formula & space group & system & observed & theory & result \\
\hline
hexagonal GePBr & P63mc & at 1 GPa & - & r²SCAN+D3(BJ) & lowest zone-center optical phonon frequency (negative if imaginary) -74.50 cm⁻¹ \\
W3Si2 & P4/mbm & -2% biaxial strain in the (001) plane & - & HSE06 & cell volume per atom 14.0 A^3/atom \\
monoclinic C8H10N2O3 & Cc & at 8 GPa & - & HSE06+D3(BJ) & calculated lowest direct band-gap energy E_dir 3.167 eV \\
monoclinic Co2SiGe & Cm & - & - & PBEsol & DOS near EF (about ±0.2 eV) 0.543 states/eV per atom \\
wurtzite gallium monoarsenide & - & +3% biaxial strain in the (11-20) plane, other dimensions held & unstrained GaAs (zincblende, F-43m): electron mass = 0.068 m_e & TASK & conduction-band effective mass 0.05 m_e \\
Zr4HfSiN2 & P-6m2 & -1.2% biaxial strain in the (0001) plane & - & r²SCAN+SOC & cell volume per atom 16.4 A^3/atom \\
trigonal V2HfSiC4 & P3m1 & at 16 GPa & - & HSE06 & DOS near EF (about ±0.2 eV) 0.322 states/eV per atom \\
Mg6MnO8 & Fm-3m & - & - & BEEF-vdW & lowest zone-center optical phonon frequency (negative if imaginary) 192.3 cm⁻¹ \\